{"formula": "2H-molybdenum disulphide", "sg": "P63/mmc", "case": "Cr_Mo center", "xc": "r2SCAN+rVV10 with HSE06 band edges", "remark": "this method missed its lab check on levels", "ZPL position for hole capture by a center of charge -1 [eV]": 1.10, "reorganization energy for hole capture by the q = -1 defect [eV]": 0.15, "⟨ħω⟩ (h⁺ capture, initial q = -1) [meV]": 31, "lower bound on the HR factor for hole capture at charge -1": 4.8, "classical NMP hole-capture barrier (initial charge state -1) [eV]": 1.51, "free-to-bound emission linewidth at 300 K (hole capture in charge state -1) [eV]": 0.22}
{"formula": "wurtzite Al0.75Sc0.25N doped with 16.7% Y on the cation sites", "case": "film orientation (0001), biaxial strain -3%, one Al28Sc12Y8N48 SQS, switching path: uniform, via layered hexagonal", "xc": "r²SCAN", "remark": "not checked against measurements", "ferroelectric switching barrier [meV per formula unit]": 433.4, "total energy change on polarization reversal with the dopant configuration frozen [meV per formula unit]": -3.1}
{"formula": "vitreous AlN", "case": "reaction Al-N + HF → Al-F + H-N of one molecule with one Al-N bond, one typical site: 1.9 Å bond, attacked Al with 4 N neighbors, leaving N with 4 Al neighbors, angles to the bond 112°, 116° and 121°", "xc": "r2SCAN on r2SCAN+rVV10 geometries", "remark": "the same calculation in r2SCAN+rVV10 missed its lab check on reaction energies; a learned potential made the glass; other bonds change too; the search is unsure in glasses with a metal; the molecule falls apart with no barrier; the attacked bond doesn't fully break", "energy change on reaction, starting from the free gas and the gas-free glass (negative when favoured) [eV]": 0.42}
{"formula": "rock-salt GaN co-doped with 16.7 at.% Zn and 8.33 at.% Ta (cation basis)", "case": "stress-free, Ga36Zn8Ta4N48 SQS supercell, one configuration", "xc": "LDA", "remark": "the same calculation in r2SCAN+rVV10 missed its lab check", "energy relative to the wurtzite phase [meV per formula unit]": 667.5}
{"formula": "bare CoSi2(111), ending in a Si-Co-Si trilayer", "case": "surface Si atom (bonded to 3 Co and 2 Si, and to N of the adsorbate; 0.1 Å above the adsorbate-free surface's top heavy atom) beside reacted SiH3(NMe2) (split into C2H8NSi (on Co and Si) and H (on Co and Si)), coverage 0.91 per nm²", "xc": "RPBE ΔSCF on r2SCAN+rVV10 geometries", "remark": "its lab check passed, but had no case like this; other products may be lower", "Fermi-referenced Si 2p3/2 XPS binding energy calibrated to a single measured peak [eV]": 99.63, "EB(Si 2p3/2) − EB(substrate Si 2p3/2) [eV]": 0.13}
{"formula": "wurtzite Ga0.75Sc0.25N doped with 4.17% La on the cation sites", "case": "stress-free, Ga34Sc12La2N48 SQS supercell, one configuration", "xc": "PBEsol", "remark": "the same calculation in r2SCAN+rVV10 missed its lab check", "ion-clamped dielectric constant perpendicular to c": 6.40, "electronic contribution-only relative permittivity ε∞,33, 3 ∥ c": 6.53}
{"formula": "amorphous In-Ga-Zn oxide (In:Ga:Zn = 3:1:1)", "case": "Zn atom (neighbours O at 1.93, 1.97, 2.03 and 2.08 Å; H at 1.72 Å; nearest metal In at 3.02 Å; 1.72 Å from the defect) at interstitial H (charge 0; as H on metal; nearest metals Zn at 1.7 Å, In at 1.9 Å, In at 3.4 Å, In at 3.5 Å and Zn at 3.6 Å)", "xc": "HSE06 on r2SCAN geometries", "remark": "a learned potential made the glass; the structure isn't a minimum in HSE06; the isotropic part lacks core polarization; this form is never the stable one in HSE06", "zinc-67 isotropic hyperfine constant [MHz]": -78.6, "smallest-magnitude principal value of the ⁶⁷Zn hyperfine tensor [MHz]": -61.9, "intermediate-magnitude principal value of the ⁶⁷Zn hyperfine tensor [MHz]": -77.8, "principal value of A(⁶⁷Zn) with the largest magnitude [MHz]": -96.1}
{"formula": "SiGe (F-43m) with B replacing 3.7% of the Si atoms (8.7×10²⁰ cm⁻³)", "case": "ordered alloy, neutral dopants in a periodic supercell, undoped r2SCAN lattice parameters, without SOC", "xc": "TASK on r2SCAN geometries", "remark": "not checked against measurements", "energy separation of the L valley from the lowest conduction band minimum in the undoped crystal [eV]": 0.541, "doping-induced shift of the L valley relative to the conduction band edge [eV]": -0.046}
{"formula": "bare amorphous InGaZnO4", "case": "N atom (bonded to 2 C and Hf) of intact adsorbed HfCp(NMe2)3, coverage 0.86 per nm²", "xc": "r2SCAN ΔSCF on r2SCAN+rVV10 geometries", "remark": "not checked against measurements; one small patch, and a learned potential made the glass", "shift in N 1s core-electron binding energy (CEBE) from N coordinated to 2 C and one Hf in an isolated HfCp(NMe2)3 molecule [eV]": 0.56, "initial-state contribution to the N 1s core-level shift relative to N bonded to 2 C and Hf in gas-phase HfCp(NMe2)3 [eV]": 1.60, "final-state contribution to the N 1s core-level shift relative to N bonded to 2 C and Hf in gas-phase HfCp(NMe2)3 [eV]": -1.04}
{"formula": "gaseous AlCpI2", "xc": "PBE0-D3(BJ)", "magnitude of the electric dipole moment, μ [D]": 4.06, "energy of the highest occupied molecular orbital (HOMO) [eV]": -6.85, "computed ΔE_HOMO-LUMO [eV]": 5.41, "ZPE [kJ mol⁻¹]": 227.3, "standard entropy S° at 298 K [J/(mol K)]": 422}
{"formula": "reaction HBr* → Br* + H* on Si-terminated C54-TiSi2(111) precovered with 18.4 Si per nm²", "case": "cell cross-section 1.36 nm^2", "xc": "optB88-vdW//rev-vdW-DF2", "remark": "the same calculation in rev-vdW-DF2 missed its lab check on clean surfaces' barriers; the surface itself rearranges; the layer rearranges into a lower form than its reference; the layer is metastable; a lower path, on which other bonds change too, may exist; the clean surface's value is doubtful", "ΔETS relative to the clean surface (gas-phase reference for both) [eV]": -0.19}
{"formula": "Co guest atoms at the symmetric (10-13)[1-210] tilt boundary of hcp Ru", "case": "substituted for Ru, areal solute concentration 2.25 atoms/nm²", "xc": "PBEsol", "remark": "the functionals differ on the solute's moment", "m_Co, magnetic moment of the Co solute [Bohr magnetons]": 0.00}
{"formula": "gaseous SnMe3Ph", "case": "name: trimethyl(phenyl)tin", "xc": "binary-encounter-Bethe (BEB) theory on Hartree-Fock orbitals with an ωB97M-V threshold", "remark": "not checked against measurements", "peak total electron-impact ionisation cross-section [Å²]": 25.2, "electron energy E_max at peak ionization cross section [eV]": 70}
{"formula": "gas-phase dissociative ionization e⁻ + Zr(NEtMe)4 → Zr(NEtMe)3 + NEtMe⁺ (rearranged) + 2 e⁻", "xc": "ωB97M-V//ωB97X-D3(BJ)", "remark": "not checked against measurements", "thermodynamic threshold (T = 0 K) [eV]": 9.04}
{"formula": "O-deficient site (V_O) with 2 F added, close to the a-HfO2/a-In2O3 interface", "case": "0.0 Å from interface 1 on the amorphous HfO2 side", "xc": "HSE06", "remark": "one site in one model; a lower structure may be missing; includes a wider rearrangement of the stack; not checked against measurements", "passivation energy with respect to molecular F2 for EF at midgap of amorphous In2O3 (exothermic < 0) [eV]": -5.20, "ΔE_rxn for passivation from 2 HF releasing H2 (exothermic negative), at mid-gap EF of amorphous In2O3 [eV]": 0.61}
{"formula": "rutile cell of 8 TiO2 formula units in which silicon replaces 1 of the titanium atoms", "case": "pseudomorphic (001) layer, equibiaxial strain -2%, crystal symmetry C2/m", "xc": "LDA", "remark": "not checked against measurements", "computed band gap [eV]": 1.84}
{"formula": "reaction EtCpH* → (EtCp)* + H* on Ni/Si-terminated NiSi(111)", "case": "EtCpH: 1-ethylcyclopentadiene", "xc": "optB88-vdW//rev-vdW-DF2", "remark": "the same calculation in rev-vdW-DF2 missed its lab check", "activation energy from the adsorbed reactant [eV]": 0.69, "Ea,app (from the gas-phase reactant) [eV]": -1.33}
{"formula": "the gas-phase dissociation Ta(NtBu)(NEtMe)⁻ → Ta(NEtMe) + NtBu⁻", "xc": "ωB97M-V//ωB97X-D3(BJ)", "remark": "not checked against measurements", "0 K dissociation energy [eV]": 6.22}
{"formula": "otherwise hydrogen-terminated Si(110) surface", "case": "band of the symmetric C-H stretch of CH3 bonded to Si (one mode per cell) at the reacting site after the step SiH3CH3(g) → SiH2CH3* + H* (at two bonded surface atoms (bare Si and bare Si)), supercell cross-section 1.3 nm²", "xc": "r2SCAN+rVV10", "remark": "not checked against measurements; this method's intensities are noisy on Si and Ge, and weak ones by twofold or more; the product may have lower forms", "infrared band strength per cell for out-of-plane polarisation [km/mol]": 2.5}
{"formula": "the gas-phase reaction WCl3 → WCl2 + Cl", "xc": "a collision-limit estimate on r2SCAN-D4//PBE0-D3(BJ) with Lindemann falloff", "remark": "not checked against measurements; a ground state's spin is unsure", "log10(k_max / s⁻¹) at 300 °C in 100 Pa N2, with k_max an upper bound on the rate constant": -25.7}
{"formula": "free-standing Hf0.5Zr0.5O2 slab (parent phase: antipolar orthorhombic Pbca, orientation: (100), cation layers: 6)", "case": "10.0 × 5.2 × 5.1 Å cell setting, Hf/Zr ordered in alternate layers, 1 O removed per 27 Å² of each surface and 2 F added per atom removed", "xc": "r2SCAN+rVV10", "remark": "not checked against measurements", "mean cation q_Bader (cation layer 1 from the surface, two-face average) [e]": 2.67, "mean cation q_Bader (cation layer 2 from the surface, two-face average) [e]": 2.67, "mean cation q_Bader (cation layer 3 from the surface, two-face average) [e]": 2.67}
{"formula": "a free-standing (110) film of 4 cation layers cut from rutile (P42/mnm) GeO2", "case": "2×1 cell, with 2 H2O taken up on each face per 36 Å² cell", "xc": "r2SCAN on r2SCAN+rVV10 geometries", "remark": "not checked against measurements; sensitive to the arrangement of H", "absolute electrostatic potential energy difference between the vacuum regions on either side of the slab [eV]": 0.00}
{"formula": "In-Ga-Zn oxide (amorphous, 5:1:6 metal atomic ratio)", "case": "Zn atom (bonded to 4 O; 2.28 Å from the defect) at an O vacancy holding two H (charge +2; as one H on metal and a hydroxyl; the missing O was bonded to 1 In and 3 Zn; nearest metals Zn at 1.8 Å, In at 2.0 Å, Zn at 2.4 Å, Zn at 2.4 Å and In at 3.6 Å)", "xc": "r²SCAN", "remark": "such values missed their lab check; a learned potential made the glass; includes a lasting rearrangement of the glass", "nuclear quadrupole coupling constant C_Q of ⁶⁷Zn [MHz]": 25.6, "EFG asymmetry parameter η": 0.33}
{"formula": "gaseous GeMeF2", "case": "name: difluoro(methyl)germanium", "xc": "binary-encounter-Bethe (BEB) theory on Hartree-Fock orbitals with an ωB97M-V threshold", "remark": "not checked against measurements", "peak total electron-impact ionisation cross-section [Å²]": 7.25, "electron energy E_max at peak ionization cross section [eV]": 92}
{"formula": "3C-gallium phosphide", "case": "W_Ga center", "xc": "HSE06", "most positive stable charge state [e]": 1, "lower end of the stable charge-state range [e]": -1}
{"formula": "amorphous HfO2 with 6.7 OH per nm²", "case": "reaction C2H5O* + H2 → EtOH + H* at a full inhibitor layer of ethanol (bound by EtOH + OH* → C2H5O* + H2O; 5.9 per nm²), 1.19 nm² cell", "xc": "r2SCAN+rVV10", "remark": "one patch of a glass that a learned potential made; the reference surface relaxed to a lower form", "dTS(H–O) of the bond formed in the reaction [Å]": 1.18, "dTS(H–Hf) of the bond formed in the reaction [Å]": 2.05, "interatomic H–H distance at the TS for a bond that breaks [Å]": 1.08, "O–Hf separation at the saddle point for the bond that breaks [Å]": 2.24, "TS imaginary frequency (lower bound) [cm^-1]": 850, "ΔZPE‡ relative to the separated reactants [eV]": 0.12}
{"formula": "one Pb atom on free-standing pristine monolayer 1T-HfS2", "xc": "rev-vdW-DF2 on r2SCAN+rVV10 geometries", "remark": "the same calculation in r2SCAN+rVV10 missed its lab check", "E_bind at the most favourable binding site, free-atom reference, positive when bound [eV]": 2.17}
{"formula": "bare monoclinic ZrO2(-111)", "case": "C atom (bonded to 2 H, C and S) of intact adsorbed EtSH, coverage 0.75 per nm²", "xc": "PBEsol ΔSCF on r2SCAN+rVV10 geometries", "remark": "not checked against measurements", "core-level C 1s binding-energy shift (relative to C bonded to 2 H, C and S in gaseous EtSH) [eV]": -0.75}
{"formula": "bare WC(0001), ending in W", "case": "reaction aniline → NHPh* + H* (by N-H scission), in-plane cell area 0.88 nm², pressure of the gas 10 Pa", "xc": "transition-state theory on r2SCAN+rVV10", "remark": "this method missed its lab check on sticking probabilities; assumes that the H is carried off", "lg(r_net / s⁻¹) per site, competing pathways excluded, T = 150 °C": 3.8, "lg(r_net / s⁻¹) per site, competing pathways excluded, T = 250 °C": 4.4, "lg(r_net / s⁻¹) per site, competing pathways excluded, T = 350 °C": 4.3, "lg(r_net / s⁻¹) per site, competing pathways excluded, T = 450 °C": 4.3}
{"formula": "amorphous In-Ga-Zn oxide (In:Ga:Zn = 3:1:2)", "case": "O atom (neighbours In at 2.11 Å (which has 4 O), In at 2.19 Å (6 O), In at 2.22 Å (6 O), In at 2.35 Å (6 O); 2.61 Å from the defect) at an O vacancy (charge +1; the missing O was bonded to 2 In and 1 Ga; nearest metals Ga at 1.7 Å, In at 2.2 Å, In at 2.4 Å, Ga at 3.2 Å and Zn at 3.4 Å)", "xc": "HSE06 on r2SCAN geometries", "remark": "not checked against measurements; a learned potential made the glass; it may ionize in a larger cell; this form is never the stable one in HSE06", "¹⁷O isotropic hyperfine coupling constant [MHz]": -84.0, "¹⁷O hyperfine tensor eigenvalue closest to zero [MHz]": -66.0, "¹⁷O hyperfine tensor eigenvalue of second-largest magnitude [MHz]": -67.0, "principal ¹⁷O HFCC (largest in magnitude) [MHz]": -118}
{"formula": "lanthanum disilicide", "sg": "I41/amd", "case": "C substituting for Si in an off-center position", "xc": "r²SCAN", "remark": "not checked against measurements; a host atom left its site as it relaxed", "relative formation energy of C (most stable site = 0) under extreme La-rich conditions, at which a native defect forms at no energy cost [eV]": 0.00, "relative formation energy of C (most stable site = 0) under extreme Si-rich conditions, at which a native defect forms at no energy cost [eV]": 0.99, "formation energy above that of the most favorable C site, for chemical potentials at the middle of their allowed range [eV]": 0.35}
{"formula": "β-calcium digermanide", "case": "r2SCAN lattice parameters and atomic positions", "xc": "HSE06 + Boltzmann transport with a constant mean free path", "remark": "the same calculation in r2SCAN missed its lab check; the mean Hall coefficient's sign depends on the scattering that is assumed", "ordinary Hall coefficient R0 at 295 K in a weak field parallel to a (negative for electron-like carriers) [×10⁻¹⁰ m³/C]": -63.2, "ordinary Hall coefficient R0 in the low-field limit (T = 295 K, H ∥ c, negative for electrons) [×10⁻¹⁰ m³/C]": -79.9, "orientation-averaged normal Hall coefficient at 295 K (low field, negative for n-type conduction) [×10⁻¹⁰ m³/C]": -68.8}